Simulation summary

- Au2Hg in Immm, (101) surface: r2SCAN+rVV10 work function 4.89 eV